Computed values

When the reaction Mo((CH3)3CN)2(N(CH3)2)2* → Mo((CH3)3CN)2(CH3NCH2)(N(CH3)2)* + H* on Mo(110) precovered with 4.6 CN per nm² (1.75 nm² cell) is calculated with harmonic transition-state theory on RPBE//rev-vdW-DF2 (remark: the surface itself rearranges; the layer rearranges into a higher form than its reference, and a lower one may exist), the log10 γ (reaction probability per gas-phase collision with the surface, no blocking by the layer, 300 °C) is -40.5.